Computed values

Formula & Case & Functional & Remark & Electrostatic potential of the top vacuum region relative to the bottom one [mV] \\
\hline
bilayer of GaSe-type GaInSe2 (Se-Ga-In-Se from the bottom) midway between AbbA BccB and AbbA CaaC stacking & stacking sequence read from the bottom up, capital letters denote anions & optB86b-vdW & not checked against measurements & -391.6 \\